Simulation summary

DFT-r2SCAN predicts that the hexagonal NbV2 (10-10) surface (space group P6_3/mmc, no. 194) (13.1 Å film) has an avg. NN distance r_NN of 2.595 Å, a slab thickness d between the centres of the outermost atoms of 11.72 Å and a minimum atomic pair distance r_min of 2.323 Å. DFT-r2SCAN predicts that the rhombohedral ZrTi2VN4 (11-20) surface (space group R-3m, no. 166) (7.5 Å film) has an avg. NN distance r_NN of 2.015 Å, a slab thickness d between the centres of the outermost atoms of 6.287 Å and a minimum atomic pair distance r_min of 1.898 Å. DFT-r2SCAN gives the rhombohedral Hg3ZnSe2Te2 (11-20) surface (space group R3m, no. 160) (4.4 Å film) an avg. NN distance r_NN of 2.575 Å, a slab thickness d between the centres of the outermost atoms of 3.055 Å and a minimum atomic pair distance r_min of 2.377 Å. DFT-r2SCAN gives the monoclinic NiAgZn4 (100) surface (space group C2/m, no. 12) (8.6 Å film) an avg. NN distance r_NN of 2.489 Å, a slab thickness d between the centres of the outermost atoms of 6.846 Å and a minimum atomic pair distance r_min of 2.433 Å. DFT-HSE06 predicts that the (010) surface of Rb2CuVS4 (space group Fddd) (13.2 Å film) has an avg. NN distance r_NN of 2.447 Å, a slab thickness d between the centres of the outermost atoms of 12.16 Å and a minimum atomic pair distance r_min of 2.126 Å. DFT-r2SCAN predicts that the (010) surface of Mg2Au3Cu (space group Cmmm) (20.2 Å film) has an avg. NN distance r_NN of 2.717 Å, a slab thickness d between the centres of the outermost atoms of 18.25 Å and a minimum atomic pair distance r_min of 2.656 Å. DFT-r2SCAN predicts that the hexagonal LaPdGa (10-10) surface (space group P-62m, no. 189) (12.4 Å film) has an avg. NN distance r_NN of 2.779 Å, a slab thickness d between the centres of the outermost atoms of 11.27 Å and a minimum atomic pair distance r_min of 2.644 Å. DFT-r2SCAN predicts that the (100) surface of CaPdAuAg (space group I-4m2) (4.2 Å film) has an avg. NN distance r_NN of 2.769 Å, a slab thickness d between the centres of the outermost atoms of 2.724 Å and a minimum atomic pair distance r_min of 2.708 Å.